First-principles data

amorphous InGaZnO4 of low density (4.75 g/cm³), O atom (bonded to 1 In and 2 Ga at 1.83 to 2.12 Å), defect-free, quenched sample 1
functional: r2SCAN
remark: such values missed their lab check; a learned potential made the glass
quadrupole coupling C_Q of ¹⁷O: 6.23 MHz
field-gradient asymmetry η: 0.06

amorphous SiO2 film surface with an areal OH density of 4.1/nm², tricarbonyl(trimethylenemethane)ruthenium adsorbed on a full inhibitor layer of pivalic acid (bound by tBuCOOH + OH* → C5H9O2* + H2O; 2.8 per nm²), 1.45 nm² supercell
functional: ωB97M-V//r2SCAN+rVV10
remark: not checked against measurements; one patch of a glass that a learned potential made; the slab has a lower form
molecular adsorption energy (negative if bound): -0.73 eV